DFT results

CaLa2RhS4O2 (P-1); GGA-PBEsol (remark: doubtful: the cell and its end members may not have kept one structure); energy relative to the composition-weighted average of CaLa2RhO6 and CaLa2RhS6 in their R-3 forms -63.39 meV per atom
CaLa2RhS2O4 (P-1, #2); GGA-PBEsol (remark: doubtful: the cell and its end members may not have kept one structure); energy relative to the composition-weighted average of CaLa2RhO6 and CaLa2RhS6 in their R-3 forms 11.35 meV per atom